First-principles data

| compound | space group | system | theory | surface formation energy [J/m²] |
|---|---|---|---|---|
| (100) wurtzite-derived Mg2SbN3 surface | - | terminated by Mg over N | r2SCAN meta-GGA | 1.41 |
| (001) CuIn3P2S2 surface | P-4m2 | terminated by a half layer of Cu over S | r2SCAN meta-GGA | 0.28 |
| L12 TaRh3 | Pm-3m | (100) surface, ending in half a plane of Rh over TaRh | r2SCAN meta-GGA | 3.06 |
| (111) HfS2 surface | Fd-3m | terminated by a half layer of Hf over 4 S | r2SCAN meta-GGA | 0.87 |
| (310) Mg2CdSeS2 surface | Cmc21 | terminated by MgCdSeS over MgS | r2SCAN+rVV10 | 0.62 |
| (0001) Co2Al5 surface | P63/mmc | terminated by a half layer of Al over 3 Al | r2SCAN meta-GGA | 1.59 |
| Sb3O7F | Cmmm | (010) surface, ending in Sb over O | r2SCAN meta-GGA | 1.14 |
| (102) Sc2PdCu surface | P4/mmm | terminated by Sc2PdCu over Sc2PdCu | r2SCAN meta-GGA | 1.34 |
| high-pressure clinoenstatite (MgSiO3) | - | (010) facet, terminated by MgO2 over MgSi2O2 | r2SCAN meta-GGA | 1.10 |
| Bi2CuSnS5 | Cmc21 | (010) surface, ending in SnS2 over Bi | r2SCAN meta-GGA | 0.34 |
| (110) VRh surface | Cmmm | terminated by Rh over V | r2SCAN meta-GGA | 2.45 |
| (101) Hf2Pd surface | I4/mmm | terminated by a half layer of Pd over Hf | r2SCAN meta-GGA | 2.11 |
| (001) SnSO4 surface | Pnma | terminated by 2 O over Sn and S | r2SCAN+rVV10 | 0.36 |
| (10-10) UCoGa surface | P-62m | terminated by a half layer of UCoGa over Ga | r2SCAN meta-GGA | 1.73 |
| (011) Gd2W4O15 surface | P21/c | terminated by O over 2 O | r2SCAN meta-GGA | 0.57 |
| (210) cubic double perovskite Pb2MgWO6 surface | - | terminated by a half layer of Pb2O2 over MgWO4 | r2SCAN meta-GGA | 0.76 |
| In2SiF6 | Fmmm | (010) surface, ending in 2 F over In2SiF2 | r2SCAN+rVV10 | 0.28 |
| (01-12) CaGeF6 surface | R-3 | terminated by F over 2 F | r2SCAN meta-GGA | 0.38 |
| zincospiroffite (Zn2Te3O8) | - | (201) facet, terminated by Te over O, O, 2 O and Zn | r2SCAN meta-GGA | 0.40 |
| (001) Ba2Cd2Sb3 surface | C2/m | terminated by Ba over Sb | r2SCAN+rVV10 | 0.72 |
| Y5Si4 | Pnma | (001) surface, ending in 4 Y over Si | r2SCAN meta-GGA | 1.35 |
| (121) MgAlBO4 surface | Pnma | terminated by O (out of Mg2BO3) over a half layer of O, 3 O, Mg2BO2 (out of Mg2BO3) and Al4B2O2 | r2SCAN meta-GGA | 1.64 |
| (10-12) BaTl2 surface | P63/mmc | terminated by Tl over Tl and 2 Ba | r2SCAN meta-GGA | 0.48 |
| (001) Ba2V3O9 surface | P21 | terminated by O over BaO | r2SCAN meta-GGA | 0.57 |
| (11-1) C10H8O6Zn surface | C2/c | terminated by O (out of CO) over a half layer of H, a half layer of H, H, H, C (out of CO) and C | r2SCAN+rVV10 | 0.26 |
| (111) Au2PdIn surface | P4/mmm | terminated by Au2PdIn over Au2PdIn | r2SCAN meta-GGA | 0.84 |
| (001) Ca10Si6F surface | I-42m | terminated by a half layer of Si2F over 2 Ca | r2SCAN meta-GGA | 0.92 |
| (110) WNi4 surface | I4/m | terminated by Ni over Ni and W | r2SCAN meta-GGA | 2.91 |
| (11-3) double perovskite La2MgIrO6 surface | - | terminated by O over 3 O | r2SCAN meta-GGA | 1.40 |
| (001) ZrSi2 surface | Fddd | terminated by ZrSi2 over ZrSi2 | r2SCAN meta-GGA | 1.70 |
| (101) CuScOSe surface | P4/nmm | terminated by Se over CuO | r2SCAN meta-GGA | 0.83 |
| (010) Cr2SnTeO8 surface | Cmmm | terminated by 2 O over Cr2SnTeO4 | r2SCAN+U | 0.91 |